Within r2SCAN, H at the Σ19 (331)[1-10] symmetric tilt grain boundary in fcc Cu (one solute atom per 1.11 nm²) (remark: this method missed its lab check) is found to have a segregation energy from an interstitial site in bulk Cu (negative if bound) (most stable site) of -0.26 eV.